Within ωB97M-V/SMD//B3LYP-D4, the first transition state in the aqueous cleavage of the Hf-O bond of Hf(OH)3-OY(OH)2(H2O) (a cluster model of doped or mixed HfO2) by HCl (3 further explicit waters, etchant at 1 mol/L, its parts already together, a path on which the metal first binds the new group; at this point: Hf-Cl forms) is found to have a Wiberg bond index (WBI) for the Hf-O bond to the departing group of 0.50, a net atomic charge of the hafnium centre from intrinsic atomic orbitals of 1.68 e, a leaving O atom charge (IAO) of -0.82 e and a Wiberg index of the developing Hf···Cl bond of 0.22.
Within ωB97M-V/SMD//B3LYP-D4, the second transition state in the aqueous cleavage of the Hf-O bond of Hf(OH)3-OAl(OH)2(H2O) (a cluster model of doped or mixed HfO2) by H3PO4 (3 further explicit waters, etchant at 1 mol/L, a path on which the metal first binds the new group; at this point: H transfer) is found to have a Wiberg bond index (WBI) for the Hf-O bond to the departing group of 0.51, a net atomic charge of the hafnium centre from intrinsic atomic orbitals of 1.80 e and a leaving O atom charge (IAO) of -0.83 e.
Within ωB97M-V/SMD//B3LYP-D4, the second transition state in the aqueous cleavage of the Hf-O bond of Hf(OH)3-OHf(OH)3 (a cluster model of HfO2) by H2PO4⁻ (3 further explicit waters, etchant at 1 mol/L, a path on which the metal first binds the new group; at this point: H transfer) is found to have a Wiberg bond index (WBI) for the Hf-O bond to the departing group of 0.85, a net atomic charge of the hafnium centre from intrinsic atomic orbitals of 1.70 e and a leaving O atom charge (IAO) of -0.85 e.
the transition state in the aqueous cleavage of the Hf-O bond of Hf(OH)2F-OHf(OH)3 (a cluster model of HfO2) by OH⁻ (3 further explicit waters, etchant at 1 mol/L, hydrolysis; at this point: Hf-O breaks) was studied in ωB97M-V/SMD//B3LYP-D4, where its Wiberg bond index (WBI) for the Hf-O bond to the departing group equals 0.07, its net atomic charge of the hafnium centre from intrinsic atomic orbitals equals 1.80 e and its leaving O atom charge (IAO) equals -0.90 e.
the second transition state in the aqueous cleavage of the Hf-O bond of HfF3-OSi(OH)3 (a cluster model of a silicate of Hf) by H2O2 (keeping its O-O bond) (3 further explicit waters, etchant at 1 mol/L, a path on which the metal first binds the new group; at this point: 2 H transfers) was studied in ωB97M-V/SMD//B3LYP-D4, where its Wiberg bond index (WBI) for the Hf-O bond to the departing group equals 0.42, its net atomic charge of the hafnium centre from intrinsic atomic orbitals equals 1.88 e and its leaving O atom charge (IAO) equals -0.94 e.
Within ωB97M-V/SMD//B3LYP-D4, TS1 (Hf(OH)3-OHf(OH)3 + HCl, Hf–O cleavage, HfO2 cluster model, aq.) (3 further explicit waters, etchant at 1 mol/L, its parts already together, a path on which the metal first binds the new group; at this point: Hf-Cl forms) is found to have a Wiberg bond index (WBI) for the Hf-O bond to the departing group of 0.49, a net atomic charge of the hafnium centre from intrinsic atomic orbitals of 1.71 e, a leaving O atom charge (IAO) of -0.82 e and a Wiberg index of the developing Hf···Cl bond of 0.23.
Within ωB97M-V/SMD//B3LYP-D4, the second transition state in the aqueous cleavage of the Hf-O bond of Hf(OH)3-OY(OH)2(H2O) (a cluster model of doped or mixed HfO2) by HF with H3O⁺ (3 further explicit waters, etchant at 1 mol/L, its parts already together, a path on which the metal first binds the new group; at this point: 2 H transfers) is found to have a Wiberg bond index (WBI) for the Hf-O bond to the departing group of 0.22, a net atomic charge of the hafnium centre from intrinsic atomic orbitals of 1.79 e and a leaving O atom charge (IAO) of -0.69 e.
the second intermediate in the aqueous cleavage of the Hf-O bond of Hf(OH)3-OHf(OH)3 (a cluster model of HfO2) by F⁻ (no further explicit waters, etchant at 1 mol/L, a path on which the metal first binds the new group; at this point: with the bond whole and a new group other than water on the metal) was studied in ωB97M-V/SMD//B3LYP-D4, where its Wiberg bond index (WBI) for the Hf-O bond to the departing group equals 0.42, its net atomic charge of the hafnium centre from intrinsic atomic orbitals equals 1.82 e, its leaving O atom charge (IAO) equals -0.81 e and its Wiberg index of the Hf–F bond just formed equals 0.67.